First-principles data

HISS run on β-Si₃N₄ (space group P6₃/m), Cd_Si, spin state with total moment 1 μB for defect charge +1 and 2 μB for defect charge 0 (remark: the spin is unsure; a lower electronic state was found; one vibration describes it poorly; the carrier changes its orbital on the way; from an extrapolated curve; such barriers missed their lab check, and real ones can be far lower) finished: classical capture barrier from the configuration-coordinate curves (hole capture at charge 0) = 0.61 eV
DFT-r2SCAN run on 4H-SiC, O_C, k-type C site, M = 1 μB (q = +1), M = 0 μB (q = 0), metastable structure at q = +1 (remark: from an extrapolated curve; such barriers missed their lab check, and real ones can be far lower) finished: classical capture barrier from the configuration-coordinate curves (hole capture at charge 0) = 0.08 eV
HISS run on wurtzite GaN (space group P63mc), interstitial H, net spin 1 μB at charge 0 and 0 μB at charge -1 (remark: one charge is never the lowest (negative U); such barriers missed their lab check, and real ones can be far lower) finished: classical capture barrier from the configuration-coordinate curves (electron capture at charge 0) = 0.04 eV, Marcus capture barrier (electron capture at charge 0) = 0.06 eV, classical capture barrier from the configuration-coordinate curves (hole capture at charge -1) = 0.86 eV, Marcus capture barrier (hole capture at charge -1) = 0.36 eV
DFT-HSE06 run on monoclinic ordered Hf₀.₅Zr₀.₅O₂ (space group Pc), V_O, at an O site coordinated by 2 Hf and 2 Zr (mean distance 2.19 Å), magnetic moment 1 μB in charge state -1 and 0 μB in charge state -2 (remark: such barriers missed their lab check, and real ones can be far lower) finished: classical capture barrier from the configuration-coordinate curves (electron capture at charge -1) = 0.05 eV, Marcus capture barrier (electron capture at charge -1) = 0.05 eV
DD-r2SCAN run on monoclinic HfO₂ (space group P2₁/c), Os_Hf, overall spin moment 1 μB when the defect charge is -3, 0 μB when it is -4, metastable arrangement when it is -3 (remark: one charge is never the lowest (negative U); such barriers missed their lab check, and real ones can be far lower) finished: classical capture barrier from the configuration-coordinate curves (electron capture at charge -3) = 0.16 eV, Marcus capture barrier (electron capture at charge -3) = 0.15 eV
HISS run on quartz (SiO₂) (space group P3₂21), S_O-V_O complex, spin state with total moment 0 μB for defect charge 0 and 1 μB for defect charge -1 (remark: the same atoms are lower as another defect; such barriers missed their lab check, and real ones can be far lower) finished: classical capture barrier from the configuration-coordinate curves (electron capture at charge 0) = 0.22 eV
DD-r2SCAN run on wurtzite ZnO (space group P6₃mc), Nᵢ, spin state with total moment 0 μB for defect charge +3 and 1 μB for defect charge +2 (remark: the same atoms are lower as another defect; one charge is never the lowest (negative U); from an extrapolated curve; such barriers missed their lab check, and real ones can be far lower) finished: classical capture barrier from the configuration-coordinate curves (electron capture at charge +3) = 0.10 eV
DFT-HSE06 run on Si-I, V_Si-Liᵢ complex, spin state with total moment 2 μB for defect charge -1 and 1 μB for defect charge -2 (remark: the spin is unsure; such barriers missed their lab check, and real ones can be far lower) finished: classical capture barrier from the configuration-coordinate curves (electron capture at charge -1) = 0.00 eV, Marcus capture barrier (electron capture at charge -1) = 0.00 eV, Marcus capture barrier (hole capture at charge -2) = 0.98 eV
HISS run on monoclinic Ga₂O₃, Cᵢ, spin state with total moment 1 μB for defect charge -1 and 0 μB for defect charge -2 (remark: such barriers missed their lab check, and real ones can be far lower) finished: classical capture barrier from the configuration-coordinate curves (electron capture at charge -1) = 0.03 eV, Marcus capture barrier (electron capture at charge -1) = 0.03 eV
DD-r2SCAN run on diamond-cubic Ge (space group Fd-3m), interstitial Ge, net spin 0 μB at charge +2 and 1 μB at charge +1 (remark: one charge is never the lowest (negative U); one vibration describes it poorly; such barriers missed their lab check, and real ones can be far lower) finished: classical capture barrier from the configuration-coordinate curves (hole capture at charge +1) = 0.07 eV
DFT-HSE06 run on alpha-Al₂O₃, Br_O, spin state with total moment 0 μB for defect charge +5 and 1 μB for defect charge +4 (remark: it has rearranged away from the named sites; one charge is never the lowest (negative U); an unsure charge correction; such barriers missed their lab check, and real ones can be far lower) finished: classical capture barrier from the configuration-coordinate curves (hole capture at charge +4) = 0.13 eV, Marcus capture barrier (hole capture at charge +4) = 0.11 eV
DFT-r2SCAN run on monoclinic ZnGaInO₄ (space group P2/m), Ga_Zn-V_O complex, ordered cation arrangement, O site bonded to 3 In and 1 Zn at 2.12 Å on average, net magnetization 0 μB (q = +3), 1 μB (q = +2) (remark: one charge is never the lowest (negative U); the pair isn't bound at some charges; such barriers missed their lab check, and real ones can be far lower) finished: classical capture barrier from the configuration-coordinate curves (hole capture at charge +2) = 0.08 eV
DFT-HSE06 run on CuAu-I ordered InGaAs2 (space group P-4m2), As on In's site, net spin 0 μB at charge +2 and 1 μB at charge +1 (remark: such barriers missed their lab check, and real ones can be far lower) finished: classical capture barrier from the configuration-coordinate curves (electron capture at charge +2) = 0.01 eV, Marcus capture barrier (electron capture at charge +2) = 0.01 eV, classical capture barrier from the configuration-coordinate curves (hole capture at charge +1) = 0.08 eV, Marcus capture barrier (hole capture at charge +1) = 0.07 eV
DFT-r2SCAN run on zinc-blende InP (space group F4̄3m), Ga_P, spin state with total moment 2 μB for defect charge 0 and 1 μB for defect charge -1 (remark: the spin is unsure; from an extrapolated curve; such barriers missed their lab check, and real ones can be far lower) finished: classical capture barrier from the configuration-coordinate curves (electron capture at charge 0) = 0.07 eV, classical capture barrier from the configuration-coordinate curves (hole capture at charge -1) = 0.22 eV
DFT-HSE06 run on zinc-blende Si₀.₅Ge₀.₅ (space group F4̄3m), Pt_Si, ordered alloy, total magnetic moment 1 μB for q = +1 and 2 μB for q = 0 (remark: the same atoms are lower as another defect; the spin is unsure; from an extrapolated curve; such barriers missed their lab check, and real ones can be far lower) finished: classical capture barrier from the configuration-coordinate curves (electron capture at charge +1) = 0.98 eV, classical capture barrier from the configuration-coordinate curves (hole capture at charge 0) = 0.16 eV
DFT-r2SCAN run on hafnon (HfSiO₄), V_Si, spin state with total moment 3 μB for defect charge +1 and 2 μB for defect charge 0 (remark: the same atoms are lower as another defect; the spin is unsure; a real capture probably passes through an excited state; from an extrapolated curve; such barriers missed their lab check, and real ones can be far lower) finished: classical capture barrier from the configuration-coordinate curves (hole capture at charge 0) = 0.02 eV, Marcus capture barrier (hole capture at charge 0) = 0.03 eV
DFT-r2SCAN run on baddeleyite (ZrO₂), Ru_Zr, spin state with total moment 3 μB for defect charge +1 and 2 μB for defect charge 0 (remark: the host also self-traps holes; such barriers missed their lab check, and real ones can be far lower) finished: classical capture barrier from the configuration-coordinate curves (hole capture at charge 0) = 0.26 eV, Marcus capture barrier (hole capture at charge 0) = 0.21 eV
DFT-HSE06 run on wurtzite AlN (space group P6₃mc), N_Al, overall spin moment 1 μB when the defect charge is +3, 0 μB when it is +2, metastable arrangement when it is +2 (remark: such barriers missed their lab check, and real ones can be far lower) finished: classical capture barrier from the configuration-coordinate curves (hole capture at charge +2) = 0.03 eV, Marcus capture barrier (hole capture at charge +2) = 0.03 eV